We ran r²SCAN+rVV10 on the reaction Si-H + NH3 → Si-NH2 + H2 of one molecule with one Si-H bond in hydrogenated amorphous silicon nitride (SiN:H) with 20% H (modelled as Si44N62H26) (at one 1.48 Å bond picked for a low transition state, with the attacked Si bonded to H at 1.48, N at 1.78, N at 1.81 and N at 1.82 Å, and the leaving H to 1 Si) (remark: the glass is a bond-switching model) and found that its calculated band gap at Γ of the host cell before the molecule is added is 3.54 eV, its calculated supercell band gap at Γ with the unreacted molecule nearby is 3.51 eV, its calculated gamma-point energy gap of the simulation cell at the TS geometry is 3.17 eV and its calculated Γ–Γ gap of the periodic cell in the product configuration is 3.53 eV.